{"compound": "the reaction cyclo[C(CHCH)CH(O)CHCHCH]* + O* → cyclo[C(CHC)CH(O)CHCHCH]* + OH* on Rh(100)", "method": "optB88-vdW//rev-vdW-DF2", "remark": "not checked against measurements", "energy of reaction with all species adsorbed separately [eV]": 0.00}
{"compound": "the reaction Hf(NH3)Cl3* → Hf(NH2)Cl3* + H* on Hf/N-terminated HfN(100)", "method": "rev-vdW-DF2", "remark": "this method puts whole depositions too far uphill", "energy of reaction with all species adsorbed separately [eV]": -1.69}